Calculated properties

Formula; Symmetry; Case; Functional; Result
CuAu-ordered Ga2AsSb; -; +0.5% axial strain in the [001] direction; PW91; "energy relative to the unstrained structure 0.135 meV/atom; uniaxial tensile stress (negative in compression) 0.317 GPa"
Na2FBr; Pmmn; -; PBE0; computed lowest direct bandgap 5.228 eV
Cd2Ni3Co3C2; P4mm; (110) biaxial strain, ε = +1.5%; PET-OMat-S (machine-learned potential); "energy relative to the unstrained structure 4.556 meV/atom; average in-plane stress (σ_xx + σ_yy)/2 (tensile > 0) 4.226 GPa"
HgMgSeTe; R3m; -; DFT (PBEsol); "modulus of rigidity (Hill average) 13.60 GPa; Hill Young's modulus E_H 36.84 GPa; C11 69.33 GPa; C12 35.78 GPa; C13 27.50 GPa"